Simulation summary

According to r2SCAN+rVV10, PtTeS (C2/m, No. 12) has an avg. Bader vol. (Pt) of 18.7 Å3, an avg. Bader vol. (Te) of 25.5 Å3 and an avg. Bader vol. (S) of 20.7 Å3. At the DFT-r2SCAN level, SrRu3O12 (R3c) shows an avg. Bader vol. (Sr) of 16.2 Å3, an avg. Bader vol. (Ru) of 12.1 Å3 and an avg. Bader vol. (O) of 18.5 Å3.